* bare (100) face of MgO, surface Mg atom (bonded to 5 O, and to C of the adsorbate; level with the adsorbate-free surface's top heavy atom) beside intact adsorbed hexafluoroacetylacetone (enol), 0.71 nm⁻² coverage: r²SCAN ΔSCF on r²SCAN+rVV10 geometries (remark: its lab check passed, but had no case like this; at best metastable, as a reacted form is lower; a bond of the surface opens) binding energy offset of the magnesium 2p3/2 photoemission peak from the substrate's own peak 0.53 eV, Mg 2p3/2 core-level shift excluding final-state screening, relative to the same line of the substrate 0.49 eV, Mg 2p3/2 XPS shift due to final-state effects, measured from the substrate's own peak 0.04 eV